| Compound | Case | Method | Maximum harmonic frequency ω$_{max}$ [1/cm] |
|---|---|---|---|
| [In(S$_{2}$O$_{3}$)(H$_{2}$O)$_{5}$]+ in aqueous media | octahedral, singlet, ligand bound by 1 S; ligand, in any protonation state: thiosulfate | B3LYP-D4/C-PCM with no outer waters | 3795 |